1. MgAl2B6 (space group P6/mmm): DFT-r2SCAN magnetic moment per atom 0.0 μ_B/atom
2. Sn$_{3}$NBr$_{3}$ (space group P$\bar{6}$): r2SCAN+rVV10 magnetic moment per atom 0.0 μ_B/atom
3. monoclinic InSe: rev-vdW-DF2 magnetic moment per atom 0.0 μ_B/atom
4. LiMg3InTe4 (space group P3m1): r2SCAN+rVV10 magnetic moment per atom 0.0 μ_B/atom
5. Zr$_{3}$Si (space group Pnma): DFT-r2SCAN magnetic moment per atom 0.0 μ_B/atom
6. ordered LiI$_{0.4}$Br$_{0.6}$ (space group I4/mmm): DFT-r2SCAN magnetic moment per atom 0.0 μ_B/atom
7. La$_{2}$Pd$_{2}$AsP (space group P$\bar{6}$m2): DFT-r2SCAN magnetic moment per atom 0.0 μ_B/atom
8. IrTe$_{3}$ (space group R$\bar{3}$c): rev-vdW-DF2 magnetic moment per atom 0.0 μ_B/atom
9. LiAg$_{2}$ (space group I4/mmm): DFT-r2SCAN magnetic moment per atom 0.0 μ_B/atom
10. Ca(ClO$_{2}$)$_{2}$ (space group Ccce): r2SCAN+rVV10 magnetic moment per atom 0.0 μ_B/atom
11. RbAsS2 (space group Cc): rev-vdW-DF2 magnetic moment per atom 0.0 μ_B/atom
12. Hg$_{3}$BO$_{3}$ (space group R$\bar{3}$): DFT-PBEsol magnetic moment per atom 0.0 μ_B/atom
13. Cs4Pb4Cl3F9 (space group P4mm): DFT-PBEsol magnetic moment per atom 0.0 μ_B/atom
14. LiNi$_{2}$Be (space group Fm$\bar{3}$m): DFT-r2SCAN magnetic moment per atom 0.0 μ_B/atom
15. TiGa$_{2}$ (space group Cmcm): DFT-r2SCAN magnetic moment per atom 0.0 μ_B/atom
16. BaIn2Sb2 (space group R3m): r2SCAN+rVV10 magnetic moment per atom 0.0 μ_B/atom
17. half-Heusler LiMgSb: DFT-r2SCAN magnetic moment per atom 0.0 μ_B/atom
18. AgHg$_{2}$AlSe$_{4}$ (space group I$\bar{4}$2m): r2SCAN+D4 magnetic moment per atom 0.0 μ_B/atom
19. Cu3ScSe3 (space group R-3): DFT-HSE06 magnetic moment per atom 0.0 μ_B/atom
20. Ta$_{4}$CoGe (space group I422): DFT-r2SCAN magnetic moment per atom 0.0 μ_B/atom
21. Na$_{3}$Pd$_{4}$P (space group P4/mmm): DFT-r2SCAN magnetic moment per atom 0.0 μ_B/atom
22. BaAg2SnSb (space group I4mm): DFT-PBEsol magnetic moment per atom 0.0 μ_B/atom
23. TlCrSe$_{2}$ (space group R3m): DFT-r2SCAN (remark: the magnetic order is undecided) magnetic moment per atom 0.8 μ_B/atom
24. Ca$_{2}$ZnWN$_{4}$ (space group I$\bar{4}$): DFT-r2SCAN magnetic moment per atom 0.0 μ_B/atom
25. Li$_{2}$Sb (space group Pmmn): DFT-PBEsol magnetic moment per atom 0.0 μ_B/atom
26. LuBiTe (space group P4/nmm): rev-vdW-DF2 magnetic moment per atom 0.0 μ_B/atom
27. LaCoH5 (space group Immm): r2SCAN+rVV10 magnetic moment per atom 0.0 μ_B/atom
28. Na2PtSe2 (space group Cmc21): r2SCAN+rVV10 magnetic moment per atom 0.0 μ_B/atom
29. ZrCd (space group P4mm): DFT-r2SCAN (remark: the magnetic order is undecided) magnetic moment per atom 0.0 μ_B/atom
30. Ga$_{4}$Al$_{2}$O$_{9}$ (space group P$\bar{3}$c1): DFT-r2SCAN magnetic moment per atom 0.0 μ_B/atom
31. LuAgS$_{2}$ (space group Pnma): DFT-r2SCAN magnetic moment per atom 0.0 μ_B/atom
32. cubic perovskite RbNbO$_{3}$: DFT-HSE06 magnetic moment per atom 0.0 μ_B/atom